Calculated properties

r²SCAN predicts that PdTe<sub>2</sub> (palladium ditelluride) [Pa-3] has a softest optical mode frequency at q = 0 (negative if unstable) of 62.02 1/cm.
PBE gives a 2D slab of Sc<sub>4</sub>S<sub>3</sub>Se<sub>3</sub> an average nearest-neighbour interatomic distance of 2.574 Å, a separation of the outermost nuclei along the surface normal of 6.325 Å, a lattice parameter along the a axis of 3.807 Å, a cell parameter along the b axis of 6.592 Å and an average distance from the Sc site to its 6 nearest neighbors of 2.679 Å.